Calculated properties

Q: What does harmonic transition-state theory on optB88-vdW//rev-vdW-DF2 give for the reaction AlH3(N(CH3)3)* → AlH2(N(CH3)3)* + H* on Al-terminated γ-TiAl(110) precovered with 8.8 Cl per nm² (1.37 nm² cell) (remark: the same calculation in rev-vdW-DF2 missed its lab check on clean surfaces' barriers; the layer has a lower arrangement that the search missed; the surface itself rearranges; counts from the reactant's rearranged layer; the search may have missed a lower arrangement of the layer; may include a further rebuilding of the surface; the layer is metastable; no saddle, as the path falls straight to the products; may be too fast, as any rise to the separated fragments isn't counted)?
A: The log10 of the reaction probability per collision from the gas (300 °C, if the layer doesn't block it) is 0.0.

Q: What does harmonic transition-state theory on RPBE//rev-vdW-DF2 give for the reaction Si₃H₈* → SiH₃SiH₂* + SiH₃* on Si-terminated Mo₃Si(110) precovered with 3.0 CO per nm² (lateral cell area: 1.35 nm²)?
A: The log10 of the reaction probability per collision from the gas (300 °C, if the layer doesn't block it) is -2.6.

Task: estimate the harmonic transition-state theory on rev-vdW-DF2 result for the surface reaction HCOOH* → HCO* + OH* on the (321) facet of Mo precovered with 1.8 acac nm⁻² (1.67 nm² cell, acac: acetylacetonate) (remark: this method missed its lab check on clean surfaces' barriers; the layer has a lower arrangement that the search missed; any barrier to entering the layer is left out).
Answer: log10 of the reaction probability per collision from the gas (300 °C, if the layer doesn't block it) 0.0

Task: estimate the harmonic transition-state theory on r2SCAN+rVV10//rev-vdW-DF2 result for the reaction AlH3(N(CH3)3)* → AlH3* + N(CH3)3* on Al/Ni-terminated NiAl(110) precovered with 3.0 (EtCp) per nm² (1.64 nm² cell) (remark: the same calculation in rev-vdW-DF2 missed its lab check on clean surfaces' barriers; the layer rearranges into a higher form than its reference, and a lower one may exist; any barrier to entering the layer is left out; only an estimate, as no saddle converged; may be too fast, as any rise to the separated fragments isn't counted).
Answer: log10 of the reaction probability per collision from the gas (300 °C, if the layer doesn't block it) -0.1